{"compound": "RhSb3Se8", "space_group": "R-3m", "method": "rev-vdW-DF2", "energy of formation [eV/atom]": -0.24}
{"compound": "Y2SnC", "space_group": "R-3m", "method": "PET-OMat-S (machine-learned potential)", "energy of formation [eV/atom]": -0.60}
{"compound": "Al2B4SbAs5", "space_group": "Cm, #8", "method": "hybrid DFT (HSE06)", "remark": "doubtful: it includes the strain energy of another functional's geometry", "energy of formation [eV/atom]": 0.02}
{"compound": "CaLaNiCu", "space_group": "Amm2", "method": "DFT-PBEsol", "energy of formation [eV/atom]": -0.16}
{"compound": "Hf2ZrCo3", "space_group": "P4/mmm, #123", "method": "DFT (r2SCAN)", "remark": "doubtful", "energy of formation [eV/atom]": -0.40}
{"compound": "Li2BaSrSb2", "space_group": "P-3m1", "method": "hybrid DFT (HSE06)", "energy of formation [eV/atom]": -1.10}
{"compound": "Na4La2TcReN8", "space_group": "C2, #5", "method": "rVV10", "remark": "doubtful: it includes the strain energy of another functional's geometry", "energy of formation [eV/atom]": -0.62}
{"compound": "TaTi3Cu3", "space_group": "P6mm, #183", "method": "DFT-PBEsol", "energy of formation [eV/atom]": -0.05}
{"compound": "Sc3SiSe2", "space_group": "C2/c, #15", "method": "hybrid DFT (HSE06)", "remark": "doubtful: it includes the strain energy of another functional's geometry", "energy of formation [eV/atom]": -1.54}
{"compound": "YRu4As12", "space_group": "Im-3, #204", "method": "TPSS", "remark": "doubtful: it includes the strain energy of another functional's geometry", "energy of formation [eV/atom]": -0.40}
{"compound": "Hf5PtZn4", "space_group": "P4/mmm", "method": "DFT (r2SCAN)", "energy of formation [eV/atom]": -0.38}
{"compound": "K2MgGeS4", "space_group": "I-42m, #121", "method": "SevenNet-l3i5 (machine-learned potential)", "energy of formation [eV/atom]": -1.05}
{"compound": "Zr4PtSi", "space_group": "P4/mcc, #124", "method": "mBEEF", "remark": "doubtful: it includes the strain energy of another functional's geometry", "energy of formation [eV/atom]": -0.81}
{"compound": "PbCd2ZnSe4", "space_group": "Cm", "method": "DFT (LDA)", "remark": "doubtful: it includes the strain energy of another functional's geometry", "energy of formation [eV/atom]": -0.44}
{"compound": "NiAu4Sn10", "space_group": "R-3m", "method": "DFT (r2SCAN)", "energy of formation [eV/atom]": -0.04}
{"compound": "TbScGe", "space_group": "I4/mmm, #139", "method": "DFT-PBEsol", "energy of formation [eV/atom]": -0.75}
{"compound": "Zr4N4AtI3", "space_group": "Fmm2, #42", "method": "rev-vdW-DF2", "energy of formation [eV/atom]": -1.63}
{"compound": "W5Mo", "space_group": "P4/mmm, #123", "method": "DFT-PBEsol", "energy of formation [eV/atom]": 0.00}
{"compound": "SrLaCu2As2", "space_group": "P-3m1, #164", "method": "PET-MAD-S 1.6 (machine-learned potential)", "energy of formation [eV/atom]": -1.02}
{"compound": "Ta5Pt", "space_group": "Cmmm", "method": "DFT-PBEsol", "energy of formation [eV/atom]": -0.23}
{"compound": "fergusonite LuNbO4", "space_group": "C2/c", "method": "SCAN+rVV10", "remark": "doubtful: it includes the strain energy of another functional's geometry", "energy of formation [eV/atom]": -3.54}
{"compound": "In4Bi", "space_group": "C2/m, #12", "method": "DFT (LDA)", "remark": "doubtful: it includes the strain energy of another functional's geometry", "energy of formation [eV/atom]": 0.02}
{"compound": "Mn2FePtNi2", "space_group": "P4mm, #99", "method": "DFT (r2SCAN)", "energy of formation [eV/atom]": -0.30}
{"compound": "YInO3", "space_group": "P63cm", "method": "r2SCAN+D3(BJ)-ATM", "remark": "doubtful: it includes the strain energy of another functional's geometry", "energy of formation [eV/atom]": -2.90}
{"compound": "V2B3", "space_group": "Cmcm, #63", "method": "TM", "remark": "doubtful: it includes the strain energy of another functional's geometry", "energy of formation [eV/atom]": -0.89, "experimental value": "formation enthalpy -345.18 kJ/mol (298 K)"}
{"compound": "Au6InSb", "space_group": "P-6m2, #187", "method": "DFT (LDA)", "energy of formation [eV/atom]": -0.04}
{"compound": "YbAgIn2", "space_group": "Cmcm, #63", "method": "AM05", "remark": "doubtful: it includes the strain energy of another functional's geometry", "energy of formation [eV/atom]": -0.43}
{"compound": "MgZr2N3", "space_group": "Pnma", "method": "PET-MAD-S 1.6 (machine-learned potential)", "energy of formation [eV/atom]": -1.78}
{"compound": "Sr2Ca6Ir", "space_group": "Fm-3m, #225", "method": "PET-MAD-S 1.6 (machine-learned potential)", "energy of formation [eV/atom]": -0.15}
{"compound": "Na2TlAs", "space_group": "P21/m, #11", "method": "hybrid DFT (HSE06)", "energy of formation [eV/atom]": -0.35}
{"compound": "La3Ni", "space_group": "Pnma", "method": "DFT (r2SCAN)", "energy of formation [eV/atom]": -0.18, "experimental value": "formation enthalpy -52.1 kJ/mol"}
{"compound": "corundum-type Mg4Ta2O9", "space_group": "P-3c1", "method": "DFT-PBEsol", "energy of formation [eV/atom]": -2.93}